Computed values

When the etch step (*O)3SiF + CHF3(g) → (*O)2SiF2 + *OCHF2 (CHF3 breaking the Si-O back bond) on amorphous SiO2 with 4.1 OH per nm² (at the Si that starts bonded to F at 1.58, O at 1.60, O at 1.61 and O at 1.63 Å, whose 1.63 Å bond breaks, 1.45 nm² cell) is calculated with HSE06-D3(BJ)//r²SCAN+rVV10 (remark: one patch of a glass that a learned potential made; one site of one small amorphous model; the reference surface relaxed to a lower form; the surface is metastable, as it has a lower form), the theoretical gap of the thin slab with its surface states (before the step) is 7.35 eV, the highest occupied level of the slab (before the step, relative to vacuum) is -9.27 eV, the lowest unoccupied level of the slab (before the step, relative to vacuum) is -1.92 eV and the theoretical gap of the thin slab with its surface states (with the products adsorbed) is 7.40 eV.
When a neutral C atom on Si's site in clean Si(001)-2×1, strained by −1.5% in its plane (2.29 nm² cell) is calculated with HSE06-D3(BJ)//r²SCAN+rVV10 (remark: its k-points omit Γ, so the gap may be too wide), the theoretical gap of the thin slab with its surface states (with C in the fourth atomic layer (between the dimer rows)) is 1.00 eV, the highest occupied level of the slab (with C in the fourth atomic layer (between the dimer rows), relative to vacuum) is -5.47 eV, the lowest unoccupied level of the slab (with C in the fourth atomic layer (between the dimer rows), relative to vacuum) is -4.48 eV, the theoretical gap of the thin slab with its surface states (with C in the fourth atomic layer (under a dimer row)) is 0.98 eV, the highest occupied level of the slab (with C in the fourth atomic layer (under a dimer row), relative to vacuum) is -5.49 eV and the lowest unoccupied level of the slab (with C in the fourth atomic layer (under a dimer row), relative to vacuum) is -4.51 eV.